r2SCAN+rVV10 predicts that a neutral selenium-on-niobium antisite (Se_Nb) in Ni₂NbTe₂Se [P1̄, triclinic] (36 atoms per supercell, pure elements as reference) has a formation energy of 3.14 eV.
r2SCAN+D3(BJ)-ATM gives a neutral vacant oxygen site (Vac_O) (site 2 of 4) in BiCd₂AsO₆ [Cmc2₁, orthorhombic] (40 atoms per supercell, pure elements as reference) a formation energy of 2.37 eV.